Computed values

We ran r²SCAN on HfNi3Zn2 [#164] and found that its electronic density of states near the Fermi level (within about 0.4 eV) is 0.570 states/eV per atom.